LDA run on PbSnSSe (space group #123), +2% uniaxial strain along [110] finished: ⟨ε_⊥⟩ = -0.169 %
PBE run on Al3GaS6 (space group R3), +2.25% uniaxial strain along [0001] finished: ⟨ε_⊥⟩ = -0.455 %
PBEsol run on Mg₃Zn₅O₈ (space group #156), +3% uniaxial strain along [1-100] finished: ⟨ε_⊥⟩ = -1.120 %
PBE run on TiCrN₂ (space group #156), +0.75% uniaxial strain along [0001] finished: ⟨ε_⊥⟩ = -0.272 %